When Ga4BP5 [I-4m2, tetragonal] is calculated with DFT-r2SCAN, the calculated band gap Eg is 0.9 eV.
We ran HSE06+D3(BJ) on In2HfN2 [R-3m, rhombohedral] (remark: doubtful: the k-points may have missed a band edge, or a crossing of bands) and found that its calculated band gap Eg is 0.2 eV.
We ran DFT-HSE06 on CaNiF6 [R-3, rhombohedral] (uniaxial strain ∥ [1-100]: +4.5%, transverse dimensions constant) and found that its calculated band gap Eg is 4.3 eV.
When Ti3Cu4 [I4/mmm] (-1% biaxial strain in the (001) plane) is calculated with r²SCAN+D3(BJ)-ATM, the calculated band gap Eg is 0.0 eV.
When P (phosphorus) [P2/m, monoclinic] (under uniaxial strain of +0.5% in the [010] direction) is calculated with OFR2 (remark: doubtful: the gap is so narrow that the bands may be crossed or inverted), the calculated band gap Eg is 0.1 eV. When unstrained P (black phosphorus) is measured, the band gap is 0.3 eV (multilayer).
When Ga2Al2As3Sb [Cmm2, orthorhombic] (under uniaxial strain of +1% in the [010] direction) is calculated with r²SCAN+D3(BJ), the calculated band gap Eg is 0.8 eV.
When GaAlTeS [P3m1, trigonal] (ε_biax = -2.4% in the (0001) plane) is calculated with HSE06+D3(BJ), the calculated band gap Eg is 1.1 eV.
We ran DFT-HSE06 on Zr6InGa [Pm-3, cubic] and found that its calculated band gap Eg is 0.0 eV.
We ran DFT (LDA) on NaMgSb [P4/nmm, tetragonal] and found that its calculated band gap Eg is 1.0 eV.
When CuScCl4 [I-4, tetragonal] is calculated with GW (G0W0@HSE06), the calculated band gap Eg is 5.2 eV.
We ran DFT-HSE06 on Ba2HfZrAu4Ga4 [Imm2] and found that its calculated band gap Eg is 0.0 eV.
We ran DFT-HSE06 on W10CuAg [Immm] and found that its calculated band gap Eg is 0.0 eV.